scheelite LuVO4, shear strain of +3% between the [100] and [001] directions by DFT-r2SCAN → total (electronic + ionic) dielectric constant 16.0